Calculated properties

Formula & Space group & System & Method & Energy relative to the unstrained cell [meV/atom] & Mean in-plane stress, positive in tension [GPa] \\
\hline
MgCuZn & Imma & -0.8% biaxial strain in the (001) plane & PET-MAD-S 1.6 (machine-learned potential) & 0.898 & -1.257 \\